First-principles data

Calculations on a neutral Ga vacancy (4-fold site) in tetragonal Ca$_{2}$InGa$_{3}$Al$_{4}$ [P$\bar{4}$m2] (supercell size: 40 atoms) with DFT-PBEsol yield a density of states within about 0.4 eV of the Fermi energy of 0.301 states/eV per atom.
With DFT-HSE06, we obtain for Nb-site vanadium in CuAu-type NbIr (sublattice concentration 1/16) a density of states within about 0.4 eV of the Fermi energy of 0.636 states/eV per atom.
Calculations on vanadium-site Ti in cubic NbVW$_{2}$ [F$\bar{4}$3m] (sublattice concentration 1/8) with DFT-r2SCAN yield a density of states within about 0.4 eV of the Fermi energy of 0.887 states/eV per atom.
With DFT-HSE06, we obtain for Sb-site Cd in tetragonal Pt$_{5}$SnSb [P4/mmm] (sublattice concentration 1/4) a density of states within about 0.4 eV of the Fermi energy of 0.195 states/eV per atom.
Calculations on Ru substituting for Fe in FeGe2 [I4/mcm] (1 in 8) with DFT-r2SCAN yield a density of states within about 0.4 eV of the Fermi energy of 0.412 states/eV per atom, a spin polarisation of the electronic states near the Fermi level of -9.42 %, a net spin magnetisation per cell of 12.46 μB and a max. atomic spin moment m$_{s}$ of 2.153 μB.
Calculations on Al-site Sn (next to 2 Ag and 10 Al) in cubic AgAl$_{7}$ [Fm$\bar{3}$m] (sublattice concentration 1/28) with MS-B86bl yield a density of states within about 0.4 eV of the Fermi energy of 0.339 states/eV per atom.
Calculations on NbSiSe [P4/nmm] with HSE06+D3(BJ) yield a density of states within about 0.4 eV of the Fermi energy of 0.341 states/eV per atom.
With WC, we obtain for a Hg substitutional on Al (next to 6 Al, 1 Co, 1 Cu and 3 Rh) in Rh-Co-Cu-Al compound RhCoCu2Al6 [P3m1] (1 in 18) a density of states within about 0.4 eV of the Fermi energy of 0.384 states/eV per atom.
With SCAN, we obtain for cubic Pd$_{7}$Ag [Fm$\bar{3}$m] a density of states within about 0.4 eV of the Fermi energy of 1.321 states/eV per atom.
With DFT-PBEsol, we obtain for tetragonal MgPt$_{2}$Ga [P4/mmm] a density of states within about 0.4 eV of the Fermi energy of 0.246 states/eV per atom.
With r2SCAN+SOC, we obtain for a neutral Sn antisite on the Au site (site 3 of 4) in tetragonal Au$_{9}$Ag$_{2}$Sn [P4/mmm] (supercell size: 24 atoms) a density of states within about 0.4 eV of the Fermi energy of 0.298 states/eV per atom.
Calculations on Ge-site Bi in hexagonal Nb$_{4}$AlGeC$_{2}$ [P$\bar{6}$m2] (with 25% bismuth) with DFT-PBEsol yield a density of states within about 0.4 eV of the Fermi energy of 0.435 states/eV per atom.